Simulation summary

With PET-MAD, in a cluster expansion on structures that the potential relaxed and DFT didn't, we obtain for monoclinic Cu₂HgSiSeS₃ in Cm, monoclinic (pair: Cu Hg) (remark: or higher) a complete disordering temperature (MLIP-based cluster expansion) of 4000 K.